Task: estimate the rev-vdW-DF2 result for NaAcTi2O6 (No. 38).
Answer: formation energy -3.2 eV/atom